Calculated properties

compound  system  theory  remark  result
amorphous In-Zn oxide (In:Zn = 1:5)  Zn atom (bonded to 4 O; 3.09 Å from the defect) at an O vacancy holding one H (charge +1; as H on metal; the missing O was bonded to 4 Zn; nearest metals Zn at 1.9 Å, Zn at 2.0 Å, Zn at 2.1 Å, Zn at 3.1 Å and Zn at 3.1 Å)  HSE06 on r²SCAN geometries  such values missed their lab check; a learned potential made the glass  ⁶⁷Zn quadrupolar coupling constant C_Q 31.8 MHz
amorphous gallium zinc oxide with an atomic Ga:Zn ratio of 1:5  Zn atom (bonded to 4 O at 1.94 to 2.14 Å), defect-free, melt-quenched sample 6  DFT (r2SCAN)  such values missed their lab check; a learned potential made the glass  ⁶⁷Zn quadrupolar coupling constant C_Q -18.2 MHz; η (EFG) 0.65
amorphous indium zinc oxide with an atomic In:Zn ratio of 1:3  Zn atom (bonded to 4 O at 1.89 to 2.00 Å), defect-free, melt-quenched sample 7  HSE06 on r²SCAN geometries  such values missed their lab check; a learned potential made the glass  ⁶⁷Zn quadrupolar coupling constant C_Q -16.8 MHz
amorphous oxide with a metal composition of In:Ga:Zn = 5:1:3  Zn atom (bonded to 4 O; 3.35 Å from the defect) at an O vacancy with one H 3.0 Å away (charge -1; as H on metal; the missing O was bonded to 1 Ga and 2 Zn; the metals nearest to the vacant site are Ga at 1.6 Å, Zn at 1.7 Å, Zn at 2.0 Å, Zn at 3.0 Å and Zn at 3.2 Å)  LAK on r²SCAN geometries  such values missed their lab check; a learned potential made the glass; it may ionize in a larger cell; metals trap two of the electrons, and in HSE06 such forms are almost never as stable as charge +1  ⁶⁷Zn quadrupolar coupling constant C_Q 17.2 MHz
amorphous oxide with a metal composition of In:Ga:Zn = 1:1:2  Zn atom (bonded to 3 O; 3.58 Å from the defect) at an O vacancy (charge 0; the missing O was bonded to 2 Ga and 1 Zn; nearest metals Ga at 1.5 Å, Ga at 1.7 Å, Zn at 2.0 Å, Zn at 3.5 Å and Ga at 3.6 Å)  DFT (r2SCAN)  such values missed their lab check; a learned potential made the glass  ⁶⁷Zn quadrupolar coupling constant C_Q 53.7 MHz; η (EFG) 0.21
amorphous Ga-Zn oxide (Ga:Zn = 2:1)  Zn atom (bonded to 3 O; to 4 O without the defect; 3.68 Å from the defect) at interstitial H (charge -1; as a hydroxyl; nearest metals Ga at 2.5 Å, Zn at 2.5 Å, Zn at 2.5 Å, Ga at 3.0 Å and Ga at 3.0 Å)  LAK on r²SCAN geometries  such values missed their lab check; a learned potential made the glass; metals trap two of the electrons; includes a lasting rearrangement of the glass  ⁶⁷Zn quadrupolar coupling constant C_Q 51.9 MHz
amorphous oxide with a metal composition of In:Ga:Zn = 1:3:2  Zn atom (neighbours O at 1.93, 1.94 and 2.13 Å; H at 1.68 Å; nearest metal Ga at 2.98 Å; 1.68 Å from the defect) at an O vacancy holding one H (charge +1; as H on metal; the missing O was bonded to 2 In, 1 Ga and 1 Zn; nearest metals In at 2.0 Å, Zn at 2.1 Å, In at 2.4 Å, Ga at 3.0 Å and Ga at 3.3 Å)  DFT (r2SCAN)  such values missed their lab check; a learned potential made the glass  ⁶⁷Zn quadrupolar coupling constant C_Q 23.0 MHz; η (EFG) 0.47
amorphous indium zinc oxide with an atomic In:Zn ratio of 1:1  Zn atom (bonded to 4 O; 3.30 Å from the defect) at interstitial H (charge -1; as H on metal; nearest metals Zn at 1.6 Å, In at 1.9 Å, Zn at 2.2 Å, In at 3.2 Å and In at 3.2 Å)  HSE06 on r²SCAN geometries  such values missed their lab check; a learned potential made the glass; usually not the lowest form at this charge  ⁶⁷Zn quadrupolar coupling constant C_Q 7.8 MHz